PBEsol run on GaLiTe2 in P-4m2 finished: ΔE_f = -0.55 eV atom⁻¹
PBEsol run on LaHfGe in P4/nmm finished: ΔE_f = -0.62 eV atom⁻¹
PET-OMat-S (machine-learned potential) run on ordered W0.5Mo0.5Rh in Pmmm finished: ΔE_f = -0.17 eV atom⁻¹
optB86b-vdW run on CuMo2Ni in Pmm2 finished: ΔE_f = 0.11 eV atom⁻¹
LDA run on As4SnTl2Zn in I-42m (remark: doubtful: it includes the strain energy of another functional's geometry) finished: ΔE_f = 0.01 eV atom⁻¹
mBEEF run on AlGaNP in P-4m2 finished: ΔE_f = -0.59 eV atom⁻¹
r²SCAN run on F6InZn in R-3 finished: ΔE_f = -2.29 eV atom⁻¹
LDA run on CsLiHgS2 in I-4m2 finished: ΔE_f = -1.04 eV atom⁻¹
RPA@r2SCAN run on NbPd in P4/mmm finished: ΔE_f = -0.34 eV atom⁻¹
HSE06 run on BrClH4O2V in Cm (remark: not the ground state) finished: ΔE_f = -1.31 eV atom⁻¹
PBEsol run on RhPtGe in F-43m finished: ΔE_f = -0.47 eV atom⁻¹
r²SCAN run on ZrCu4ZnAl2 in P4/mmm finished: ΔE_f = -0.24 eV atom⁻¹
r²SCAN run on Ba3Zn3AsP2H3 in R3 finished: ΔE_f = -0.85 eV atom⁻¹
SevenNet-0 (machine-learned potential) run on ordered PdNi2Zn0.5Cd2.5 in I4/mmm finished: ΔE_f = -0.15 eV atom⁻¹
r²SCAN run on ordered Mg0.4Zn0.6Se in R3m finished: ΔE_f = -1.08 eV atom⁻¹
PET-OMat-S (machine-learned potential) run on HfIr4Al3 in P4/mmm finished: ΔE_f = -0.96 eV atom⁻¹
HSE06 run on IrPt4 in I4/m finished: ΔE_f = 0.05 eV atom⁻¹
LDA run on Ga3Mg3Pt2Zn in P-62m (remark: doubtful: it includes the strain energy of another functional's geometry) finished: ΔE_f = -0.55 eV atom⁻¹
PET-MAD-S 1.6 (machine-learned potential) run on CaPt2Y in P4/mmm finished: ΔE_f = -1.16 eV atom⁻¹
SevenNet-l3i5 (machine-learned potential) run on BaPdTe2 in I-4m2 finished: ΔE_f = -0.98 eV atom⁻¹
WC run on CaMg2S3 in P-3m1 (remark: doubtful: it includes the strain energy of another functional's geometry) finished: ΔE_f = -1.73 eV atom⁻¹
PBEsol run on AuCu2Zn in I4/mmm finished: ΔE_f = -0.12 eV atom⁻¹
PBEsol run on AgLaNiZn in R3m finished: ΔE_f = -0.24 eV atom⁻¹
MACE-MPA-0 (machine-learned potential) run on BaSr2MgO in P4/mmm finished: ΔE_f = -1.07 eV atom⁻¹